Calculated properties

formula  system  theory  remark  result
low-cristobalite SiO2(101) (single-silanol coverage: 4.9 nm⁻²)  band of the Hf-O stretch of O bonded to Hf and La (mixed with the motion of the slab's own bonds; one mode per cell) at the reacting site after the step La-O-H* + Hf(NMe2)4 → La-O-Hf(NMe2)3* + HNMe2 (earlier: LaCp3 binds at O-H and loses Cp as CpH, then H2O replaces the grafted group's Cp with OH, releasing CpH (twice)), 1.6 nm² surface cell  PBEsol  not checked against measurements; another conformer than in r2SCAN+rVV10; other bonds also changed, which the equation doesn't show; the product may have lower forms; less sure, as it couples to atoms that were held  IR intensity per cell with the field normal to the surface 190 km/mol
otherwise H-covered Si(110)  band of the wag of NH2 bonded to Si (mixed with the motion of the slab's own bonds; one mode per cell) at the reacting site after the step NH3(g) → NH2* + H* (at two bonded surface atoms (bare Si and bare Si)), 1.3 nm² cell  r²SCAN+rVV10  not checked against measurements; the product may have lower forms  IR intensity per cell with the field normal to the surface 74 km/mol
β-Si3N4(0001) with 6.0 NH2 and 6.0 NH per nm²  band of the rock of NH2 bonded to Hf (one mode per cell) at the reacting site after the step N-HfCl2(NH2)* + NH3 → N-HfCl(NH2)2* + HCl (earlier: HfCl4 binds at N-H and loses Cl as HCl, then NH3 replaces the grafted group's Cl with NH2, releasing HCl), 1.5 nm² cell  r²SCAN+rVV10  not checked against measurements; the product may have lower forms; less sure, as it couples to atoms that were held  IR intensity per cell with the field normal to the surface 2.0 km/mol
hydroxylated monoclinic HfO2(-111), with 2.3 terminal OH and 2.3 bridging OH per nm²  band of the rock of CH3 bonded to Al (mixed with the rock of CH3 bonded to Al and Hf; 2 modes per cell) at the reacting site after the step O-H* + AlMe3 → O-AlMe2* + CH4, 1.3 nm² cell  rev-vdW-DF2  not checked against measurements; the product may have lower forms  IR intensity per cell with the field normal to the surface 25 km/mol
clean Mo(110) surface  band of the scissor of CH2 bonded to C and two Mo (one mode per cell) at the reacting site after the step Et* → CH2=CH2* + H* (earlier: Et is adsorbed alone), 1.1 nm² surface cell  PBEsol  not checked against measurements; the product may have lower forms  IR intensity per cell with the field normal to the surface 3.0 km/mol
otherwise H-terminated Ge(001)(2×1) capped by a single Si layer  band of the Si-H stretch of SiH bonded to Cl and two Ge (one mode per cell) at the reacting site before the step Cl* + H* → HCl(g) (with both atoms from the first of two neighbouring top atoms that aren't dimerised (SiH-Cl and SiH-H); each site atom also has an outer H), 2.6 nm² surface cell  r²SCAN+rVV10  not checked against measurements  IR intensity per cell with the field normal to the surface 0.1 km/mol
hydroxylated α-Al2O3(0001), with 15.3 bridging OH per nm²  band of the Al-O stretch of OH bonded to two Al (mixed with the rock of CH3 bonded to Si; antisymmetric Si-C stretch of CH3 bonded to Si; one mode per cell) at the reacting site before the step O-SiMe3* + ZnEt2 → O-ZnEt* + SiMe3Et (earlier: SiMe3(NMe2) binds at O-H and loses NMe2 as HNMe2), 1.4 nm² cell  PBEsol  not checked against measurements; rough, from few k-points  in-plane IR intensity per cell (x + y) 0.9 km/mol
amorphous InGaZnO4 with 6.9 OH per nm²  band of the O-H stretch of weakly hydrogen-bonded OH bonded to Ga and W (one mode per cell) at the reacting site before the step O-WF5* + H2O → O-WF4(OH)* + HF (earlier: WF6 binds at O-H and loses F as HF), 1.2 nm² cell  rev-vdW-DF2  not checked against measurements; one small patch, and a learned potential made the glass  IR intensity per cell with the field normal to the surface 45 km/mol
clean Ru(0001) surface  band of the antisymmetric Ti-Cl stretch of Cl bonded to Ru and Ti (one mode per cell) at the reacting site after the step TiCl4 → TiCl3* + Cl*, 1.0 nm² surface cell  PBEsol  not checked against measurements; the product may have lower forms  IR intensity per cell with the field normal to the surface 0.1 km/mol
saturated AlN(10-10) with one Al–OH bond per topmost Al and one N–H bond per topmost N  band of the bend of OH bonded to Al (the lower in wavenumber of 2 such; one mode per cell) at the reacting site after the step O-H* + MoO2Cl2 → O-MoO2Cl* + HCl, 0.9 nm² surface cell  rev-vdW-DF2  not checked against measurements; the product may have lower forms  IR intensity per cell with the field normal to the surface 11 km/mol
clean W(110) surface  band of the twist of CH2 bonded to C and Ru (mixed with the rock of CH2 bonded to C and Ru; 2 modes per cell) at the reacting site after the step Ru(dmbd)(CO)3 → Ru(dmbd)(CO)2* + CO* (dmbd = 2,3-dimethylbutadiene), 1.1 nm² surface cell  r²SCAN+rVV10  not checked against measurements; the product may have lower forms  IR intensity per cell with the field normal to the surface 2.9 km/mol
4H-SiC(0001) passivated with one OH group per surface silicon  band of the symmetric N-C stretch of CH3 bonded to N (3 modes per cell) at the reacting site after the step O-H* + Hf(NMe2)4 → O-Hf(NMe2)3* + HNMe2, 1.0 nm² surface cell  rev-vdW-DF2  not checked against measurements; an idealized termination; the product may have lower forms  IR intensity per cell with the field normal to the surface 99 km/mol